compound, symmetry, case, functional, remark, result
reaction H2* → 2 H* on Si-terminated IrSi(011) (axes b < a < c) precovered with 12.7 H per nm², -, slab cell with a surface area of 1.57 nm², harmonic transition-state theory on RPBE//rev-vdW-DF2, DFT didn't follow the whole path, "200 °C forward rate constant, log10(k/s⁻¹) 7.9; 300 °C forward rate constant, log10(k/s⁻¹) 8.4; 400 °C forward rate constant, log10(k/s⁻¹) 8.8; common logarithm of the rate constant of the back reaction in s⁻¹ per site, at 300 °C and unit coverages 9.8; decadic logarithm of the reactive sticking coefficient at 300 °C in the absence of blocking by the layer -3.8"
trimolybdenum silicide (Mo3Si), #223, "unsupported 0.18-nm-thick nanosheet with (100) faces, made, thickness 1 atomic layer(s), Mo/Si surfaces on both sides", RPBE on rescaled r2SCAN geometries, not checked against measurements; partly reconstructed from the ideal cut, energy per atom relative to the bulk crystal at 0 K (excess atoms referenced to diamond-structure Si) 2.365 eV/atom; surface energy per nominal area at 0 K (excess atoms referenced to diamond-cubic Si) 2.34 J m⁻²